DFT results

## CuAgPS₄ [I4̄], under biaxial strain of -1.5% in the (001) plane
HSE results
cell volume per atom: 21.9 Å^3/atom